DFT results

| formula | space group | theory | remark | result |
|---|---|---|---|---|
| intermetallic Mo3Ag | Immm | EAM (force field) | doubtful: it relaxed to a cell whose proportions differ from the given one's by over 8% | shear modulus (Hill average) 92.52 GPa; Young's modulus (Hill average) 240.4 GPa; Poisson's ratio (Hill average) 0.299; longitudinal speed of sound in a polycrystal 5.660 km/s; transverse speed of sound in a polycrystal 3.031 km/s; elastic Debye temperature 397.4 K |
| intermetallic Nb2CoIr3 | R-3m | SevenNet-0 (machine-learned potential) | - | shear modulus (Hill average) 57.34 GPa; Young's modulus (Hill average) 160.3 GPa; elastic constant C11 336.7 GPa; elastic constant C12 220.5 GPa; elastic constant C13 214.3 GPa; elastic constant C33 399.1 GPa |
| YSc2AlN4 | R3m | MACE-MPA-0+D3(BJ) (machine-learned potential) | - | shear modulus (Hill average) 141.1 GPa; Young's modulus (Hill average) 344.0 GPa; elastic constant C11 391.9 GPa; elastic constant C12 122.3 GPa; elastic constant C13 92.55 GPa; elastic constant C33 440.1 GPa |
| Sc5YN6 | P2/m | MACE-MPA-0 (machine-learned potential) | - | shear modulus (Hill average) 150.4 GPa; Young's modulus (Hill average) 352.4 GPa; Poisson's ratio (Hill average) 0.171; longitudinal speed of sound in a polycrystal 9.133 km/s; transverse speed of sound in a polycrystal 5.752 km/s; elastic Debye temperature 820.9 K |
| ordered Nb3Mo0.5W1.5 | Amm2 | PET-OMAD-S (machine-learned potential) | - | shear modulus (Hill average) 54.89 GPa; Young's modulus (Hill average) 150.6 GPa; highest zone-centre vibration of the computed cell 228.2 cm⁻¹; energy of mixing from Nb3Mo2 and Nb3W2 in the I4/mmm structure -0.061 meV/atom; Poisson's ratio (Hill average) 0.371; longitudinal speed of sound in a polycrystal 4.733 km/s |
| CsClI6 | R-3m | PET-MAD-S 1.6 (machine-learned potential) | - | shear modulus (Hill average) 3.52 GPa; Young's modulus (Hill average) 9.35 GPa; Poisson's ratio (Hill average) 0.327; longitudinal speed of sound in a polycrystal 1.821 km/s; transverse speed of sound in a polycrystal 0.923 km/s; elastic Debye temperature 85.55 K |
| magnesium beryllium lead arsenide MgBePb2As4 | I-4 | GGA-PBEsol | - | shear modulus (Hill average) 23.09 GPa; Young's modulus (Hill average) 60.36 GPa; elastic constant C11 68.84 GPa; elastic constant C12 43.21 GPa; elastic constant C13 41.60 GPa; elastic constant C33 80.15 GPa |
| copper aluminum fluoride CuAlF6 | R-3 | SevenNet-0 (machine-learned potential) | - | shear modulus (Hill average) 35.41 GPa; Young's modulus (Hill average) 77.89 GPa; elastic constant C11 71.56 GPa; elastic constant C12 -9.32 GPa; elastic constant C13 23.42 GPa; elastic constant C33 92.43 GPa |
| intermetallic Pt2Co3 | R-3m | EAM (force field) | - | shear modulus (Hill average) 62.00 GPa; Young's modulus (Hill average) 169.3 GPa; elastic constant C11 318.2 GPa; elastic constant C12 174.3 GPa; elastic constant C13 147.8 GPa; elastic constant C33 309.4 GPa |
| intermetallic VPd2Zn | Fmmm | PET-OMat-S (machine-learned potential) | - | shear modulus (Hill average) 66.10 GPa; Young's modulus (Hill average) 170.9 GPa; highest zone-centre vibration of the computed cell 235.3 cm⁻¹; Poisson's ratio (Hill average) 0.293; longitudinal speed of sound in a polycrystal 4.899 km/s; transverse speed of sound in a polycrystal 2.652 km/s |
| intermetallic Pt5Cu4 | I4/mmm | MACE-MPA-0 (machine-learned potential) | - | shear modulus (Hill average) 60.92 GPa; Young's modulus (Hill average) 165.4 GPa; elastic constant C11 316.0 GPa; elastic constant C12 114.2 GPa; elastic constant C13 165.5 GPa; elastic constant C33 225.5 GPa |
| NaBTiO4 | I-4 | MACE-MPA-0 (machine-learned potential) | - | shear modulus (Hill average) 33.67 GPa; Young's modulus (Hill average) 83.89 GPa; elastic constant C11 110.5 GPa; elastic constant C12 18.62 GPa; elastic constant C13 34.88 GPa; elastic constant C33 97.64 GPa |
| PbGe3Se2Te2 | Cm | PET-OMat-S (machine-learned potential) | - | shear modulus (Hill average) 15.21 GPa; Young's modulus (Hill average) 39.11 GPa; Poisson's ratio (Hill average) 0.286; longitudinal speed of sound in a polycrystal 2.863 km/s; transverse speed of sound in a polycrystal 1.567 km/s; elastic Debye temperature 171.1 K |
| Al5PAs4 | I-4m2 | PET-OMAD-S (machine-learned potential) | - | shear modulus (Hill average) 37.06 GPa; Young's modulus (Hill average) 94.55 GPa; elastic constant C11 127.5 GPa; elastic constant C12 29.48 GPa; elastic constant C13 53.80 GPa; elastic constant C33 103.0 GPa |
| H6S2IBr | R3m | PET-OMAD-S+D3(BJ) (machine-learned potential) | - | shear modulus (Hill average) 8.30 GPa; Young's modulus (Hill average) 21.37 GPa; elastic constant C11 41.52 GPa; elastic constant C12 14.34 GPa; elastic constant C13 12.09 GPa; elastic constant C33 14.29 GPa |
| lithium cadmium gallium telluride LiCdGaTe3 | Cm | MACE-MPA-0 (machine-learned potential) | - | shear modulus (Hill average) 12.34 GPa; Young's modulus (Hill average) 32.14 GPa; Poisson's ratio (Hill average) 0.302; longitudinal speed of sound in a polycrystal 2.992 km/s; transverse speed of sound in a polycrystal 1.592 km/s; elastic Debye temperature 165.9 K |
| intermetallic IrCu8 | I4/mmm | PET-MAD-S 1.6 (machine-learned potential) | - | shear modulus (Hill average) 57.81 GPa; Young's modulus (Hill average) 154.3 GPa; elastic constant C11 256.5 GPa; elastic constant C12 80.28 GPa; elastic constant C13 136.3 GPa; elastic constant C33 186.2 GPa |
| rubidium potassium sodium bromide RbK2NaBr4 | P2/m | PET-MAD-S 1.6 (machine-learned potential) | - | shear modulus (Hill average) 9.10 GPa; Young's modulus (Hill average) 22.93 GPa; Poisson's ratio (Hill average) 0.260; longitudinal speed of sound in a polycrystal 3.057 km/s; transverse speed of sound in a polycrystal 1.742 km/s; elastic Debye temperature 176.2 K |
| intermetallic LuZnGa2 | P4/mmm | SevenNet-0 (machine-learned potential) | - | shear modulus (Hill average) 26.68 GPa; Young's modulus (Hill average) 70.76 GPa; elastic constant C11 93.14 GPa; elastic constant C12 58.12 GPa; elastic constant C13 52.86 GPa; elastic constant C33 97.21 GPa |
| Al2NP | P3m1 | GAM | - | shear modulus (Hill average) 66.40 GPa; Young's modulus (Hill average) 165.1 GPa; elastic constant C11 188.0 GPa; elastic constant C12 63.26 GPa; elastic constant C13 55.17 GPa; elastic constant C33 247.8 GPa |
| MgPb3S2Se2 | R-3m | PET-OMAD-S (machine-learned potential) | - | shear modulus (Hill average) 30.73 GPa; Young's modulus (Hill average) 77.80 GPa; elastic constant C11 84.37 GPa; elastic constant C12 34.67 GPa; elastic constant C13 41.62 GPa; elastic constant C33 96.37 GPa |
| KNaCdSnS4 | I-4 | PET-OMAD-S (machine-learned potential) | - | shear modulus (Hill average) 9.37 GPa; Young's modulus (Hill average) 25.20 GPa; elastic constant C11 63.63 GPa; elastic constant C12 27.94 GPa; elastic constant C13 17.86 GPa; elastic constant C33 24.55 GPa |
| K2CdCl2Br2 | I4/mmm | SOGGA | - | shear modulus (Hill average) 8.23 GPa; Young's modulus (Hill average) 21.86 GPa; elastic constant C11 43.88 GPa; elastic constant C12 9.58 GPa; elastic constant C13 12.19 GPa |
| Y2GaSi2 | P4/mbm | HSE06 | - | shear modulus (Hill average) 54.24 GPa; Young's modulus (Hill average) 131.5 GPa; elastic constant C11 107.0 GPa; elastic constant C12 47.77 GPa; elastic constant C13 56.07 GPa; elastic constant C33 172.4 GPa |
| InGa2P2As | Cm | PET-OMAD-S (machine-learned potential) | - | shear modulus (Hill average) 35.43 GPa; Young's modulus (Hill average) 90.62 GPa; Poisson's ratio (Hill average) 0.279; Vickers hardness (empirical estimate) 5.349 GPa; longitudinal speed of sound in a polycrystal 4.914 km/s; transverse speed of sound in a polycrystal 2.720 km/s |
| strontium gold phosphide Sr2AuP | R-3m | MACE-MPA-0 (machine-learned potential) | - | shear modulus (Hill average) 16.35 GPa; Young's modulus (Hill average) 42.52 GPa; elastic constant C11 71.06 GPa; elastic constant C12 25.57 GPa; elastic constant C13 25.95 GPa; elastic constant C33 38.15 GPa |
| CsNa2CuO2 | I4/mmm | GAM | - | shear modulus (Hill average) 9.65 GPa; Young's modulus (Hill average) 26.47 GPa; elastic constant C11 50.60 GPa; elastic constant C12 24.75 GPa; elastic constant C13 26.45 GPa |
| cadmium mercury zinc selenide Cd2Hg2ZnSe5 | R3m | PET-OMat-S (machine-learned potential) | - | shear modulus (Hill average) 16.17 GPa; Young's modulus (Hill average) 43.22 GPa; elastic constant C11 68.69 GPa; elastic constant C12 32.28 GPa; elastic constant C13 29.36 GPa; elastic constant C33 78.41 GPa |
| SrHOI | P63mc | MACE-MPA-0 (machine-learned potential) | - | shear modulus (Hill average) 10.18 GPa; Young's modulus (Hill average) 27.74 GPa; elastic constant C11 55.76 GPa; elastic constant C12 26.82 GPa; elastic constant C13 18.89 GPa; elastic constant C33 60.55 GPa |
| intermetallic Ta3Ni | Pm-3n | MACE-MPA-0 (machine-learned potential) | - | shear modulus (Hill average) 84.75 GPa; Young's modulus (Hill average) 218.5 GPa; elastic constant C11 327.3 GPa; elastic constant C12 95.35 GPa; elastic constant C44 68.57 GPa; Poisson's ratio (Hill average) 0.289 |
| TiMo2Si2C5 | R3m | PET-OMAD-S (machine-learned potential) | - | shear modulus (Hill average) 42.76 GPa; Young's modulus (Hill average) 120.0 GPa; elastic constant C11 305.8 GPa; elastic constant C12 135.9 GPa; elastic constant C13 150.1 GPa; elastic constant C33 394.1 GPa |
| ZnCd4S2Te3 | R3m | GGA-PBEsol | - | shear modulus (Hill average) 16.25 GPa; Young's modulus (Hill average) 43.87 GPa; elastic constant C11 74.10 GPa; elastic constant C12 36.46 GPa; elastic constant C13 33.33 GPa; elastic constant C33 84.21 GPa |